Simulation summary

According to LDA, the (110) surface plane of ordered Sn0.2Ge0.4Si0.4 [C2/m, #12] (8.0-Å-thick slab passivated with hydrogen) has a calculated bandgap energy of 1.45 eV.
At the PBEsol+D3 level, a P dopant on a S site (P_S) (site 1 of 3) in indium(III) sulfide [P-1, #2] (1/18 substitution) (remark: doubtful) shows a total magnetization of the cell of 0.311 μ_B and a maximum local spin moment of 0.108 μ_B.
According to HSE12s, the neutral Cu vacancy (V_Cu) (next to 2 P and 2 Si) in Ca2Cu4Si3P [P4mm, #99] (30-atom supercell) has an electronic density of states near the Fermi level (within about 0.4 eV) of 0.225 states/eV per atom.
At the vdW-DF-C09 level, a (110) film of La3PdZn (about 10 Å thick (on the ordered crystal's own axes), with Y for the outermost La) shows a calculated bandgap energy of 0.00 eV.
At the r²SCAN level, the neutral Pt vacancy (V_Pt) in Y5Co2Pt [Fmmm, #69] (32-atom supercell) shows an electronic density of states near the Fermi level (within about 0.4 eV) of 0.936 states/eV per atom.
According to mBEEF, the (100) surface plane of RhNi [I41/amd, #141] (5.4 Å slab) has an electronic density of states near the Fermi level (within about 0.2 eV) of 1.081 states/eV per atom, a DOS spin polarization near EF of -29.46 % and a maximum local spin moment of 1.043 μ_B.
At the HSE06+D3(BJ) level, a S dopant on a Br site (S_Br) in ThBrCl [P21/m, #11] (1/8 substitution) shows an electronic density of states near the Fermi level (within about 0.4 eV) of 0.322 states/eV per atom.
According to r²SCAN, the neutral Ga vacancy (V_Ga) (10-fold site) in Mg7Ga4 [P-6m2, #187] (Mg-rich limit, 33-atom supercell) has a formation energy E_f of 0.59 eV.
At the r²SCAN level, a 2D slab of NbW2S3Te3 [Cm, #8] (layer number N = 1) (remark: doubtful) shows an E_vac − EF of 4.99 eV.
At the rVV10 level, manganese selenide [P4/nmm, #129] shows an electronic density of states near the Fermi level (within about 0.4 eV) of 0.155 states/eV per atom and a maximum local spin moment of 3.643 μ_B.
According to GGA-PBEsol, Pd4NiIn5 [P4/mmm, #123] has an electronic density of states near the Fermi level (within about 0.2 eV) of 0.356 states/eV per atom.
According to PBEsol+U, the (100) surface plane of PrCu2Ge2 [I4/mmm, #139] (4.1 Å slab) has a specific surface energy of 1.45 J/m^2.